formula & case & theory & remark & result \\
\hline
bare rutile SnO2(110) & ordered monolayer of the carboxylic acid C13H26O2 (R-COOH → RCOO* + H*, R = dodecyl, H* on a surface anion), 2-molecule cell, 4.66 molecules/nm² & BEEF-vdW on rev-vdW-DF2 geometries & this kind of calculation missed its lab check; sensitive to the slab's thickness; such changes were mostly too negative; not every molecule is bonded to the surface; protons moved, so the layer isn't quite the equation's product & WF shift vs. uncoated substrate (flat-band vacuum-level step) -2.06 eV \\
bare (001) surface of the monoclinic polymorph of ZrO2 & ordered monolayer of the amine C10H6F17N (R-NH2 → RNH2*, R = 1H,1H,2H,2H-perfluorodecyl), 2-molecule cell, 2.48 molecules/nm² & BEEF-vdW on rev-vdW-DF2 geometries & this kind of calculation missed its lab check; such changes were mostly too negative; the surface may rebuild to a lower form; includes a rearrangement of the surface & WF shift vs. uncoated substrate (flat-band vacuum-level step) -0.77 eV \\
bare Ta(110) surface & ordered monolayer of the phosphonic acid C7H9O3P (R-PO(OH)2 → RPO3H* + ½ H2, R = benzyl), 2-molecule cell, 4.35 molecules/nm² & BEEF-vdW on rev-vdW-DF2 geometries & this kind of calculation missed its lab check; such changes were mostly too negative & work function shift ΔΦ on coating -2.33 eV \\